Computed values

alpha-quartz SiO<sub>2</sub>, uniaxially strained by +3% along [1-100], zero transverse strain by PBEsol => lowest q = 0 optical phonon frequency ν<sub>opt</sub> (minus sign if imaginary) 105.8 1/cm, orientationally averaged electronic relative permittivity ε<sub>r</sub>,∞ 2.442, n<sub>avg</sub> (long-wavelength limit, mean over directions) 1.563; vs lab value: unstrained SiO2 (quartz, P3121): refractive index 1.544 (at 589 nm, birefringent); unstrained SiO2 (α-quartz, P3121): electronic permittivity 2.4